amorphous In-Ga-Zn oxide (In:Ga:Zn = 1:3:2), Ga atom (bonded to 4 O at 1.85 to 1.88 Å), defect-free, quenched sample 6 by r2SCAN meta-GGA (remark: such values missed their lab check; a learned potential made the glass) -> ⁷¹Ga NMR quadrupolar coupling parameter C_Q -11.4 MHz, quadrupolar asymmetry parameter ηQ 0.80